We ran r2SCAN on TaKS3 in R3m, #160 (at 8 GPa) and found that its relative volume change is -9.668 %.